| Compound | System | Theory | Remark | Solution energy E_sol (gas-phase reference, negative = bound) [eV] | ZPE correction to E_sol [eV] |
|---|---|---|---|---|---|
| a-SiO2 after densification | one H2O molecule, min.-energy site, 1 cell, d(center–nearest atom) = 2.74 Å in pristine glass, min. contact d(H···O) = 2.10 Å | r2SCAN+rVV10 | not checked against measurements; the glass is a bond-switching model | -0.61 | 0.07 |